Simulation summary

| compound | symmetry | system | theory | result |
|---|---|---|---|---|
| BNSe | P21 | - | r2SCAN+rVV10 | volume 16 Å³/atom |
| BeTa2SiO8 | I-4m2 | temperature: 300 | r2SCAN | lattice thermal conductivity along c at 300 K by the Boltzmann equation in r2SCAN 12.74 W/(m K) |
| AlHF2 | C2/c | temperature: 300 | Boltzmann equation in r2SCAN | mean lattice thermal conductivity in r2SCAN at 300 K 21.0 W/(m K); lattice thermal conductivity in its worst direction at 300 K by the Boltzmann equation in r2SCAN 19.01 W/(m K); ratio of the best direction's lattice thermal conductivity to the worst's at 300 K by the Boltzmann equation in r2SCAN 1.28; mean width of the phonons, as a share of their frequency, at 300 K by the Boltzmann equation in r2SCAN 1.00 %; share of the lattice thermal conductivity that is tunnelling between modes at 300 K by the Boltzmann equation in r2SCAN 1.91 % |
| CoPt | I4_1/amd | double counting: fixed, bands: r2scan, kelvin: 600 | r2SCAN+DMFT at 600 K with a fixed double counting, paramagnetic, with an assumed rate for phonons | resistivity at 600 K by DMFT 34 μΩ cm |